Calculated properties

When HgAg2SeBr2 in #36 is calculated with r²SCAN+rVV10, the Ag 4d orbital occupancy per atom is 9.9, the centroid of the occupied Ag 4d PDOS (E_VBM = 0) is -2.66 eV, the Hg 5d orbital occupancy per atom is 9.9, the centroid of the occupied Hg 5d PDOS (E_VBM = 0) is -6.78 eV, the Se 4p orbital occupancy per atom is 4.7 and the centroid of the occupied Se 4p PDOS (E_VBM = 0) is -2.85 eV.